Simulation summary

[HISS] AsGaIn≡As• centre near the interface of Al2O3 on As-terminated In0.5Ga0.5As(001), 1.4 Å into the In0.5Ga0.5As from interface 2, the lower As-terminated (001) face of In0.5Ga0.5As against Al2O3, total charge +1, reaction: As-H + H in a bond of the channel → bare As + H2 (remark: one path at one site in one model; the bonds that change differ from those named; an end point may not be fully relaxed; more than one step, with one saddle converged; not checked against measurements): energy of the transition state relative to the neutral dangling bond alone, H2 in the gas and a hole at the valence edge of In0.5Ga0.5As = 1.30 eV